{"formula": "Ti12N13", "sg": "P-3m1, trigonal", "xc": "r²SCAN+rVV10", "total magnetic moment per atom [μB/atom]": 0.00}
{"formula": "kesterite-type ZnCu2SiS4", "case": "neutral Zn-site vacancy", "xc": "r2SCAN", "change in net spin moment caused by a single vacancy [μ_B]": 1.58}